r2SCAN run on an extra Co atom in amorphous Na2Si2O5, charge -1, mean over cells' lowest sites (remark: this method missed its lab check; a learned potential made the glass) finished: NN distance around Co = 1.96 angstrom